We ran SCAN+rVV10 on tetragonal lead(IV) sulfide [I4/mcm] (+3.6% uniaxial strain along [100]) and found that its theoretical minimum direct energy gap is 0.978 eV.

Experimentally, Ag2CdGeS4 (orthorhombic, Pna2_1, Pna21) has a band gap of 2.32 eV. When tetragonal Ag<sub>2</sub>CdGeS<sub>4</sub> [I-4] is calculated with LDA, the theoretical minimum direct energy gap is 0.667 eV.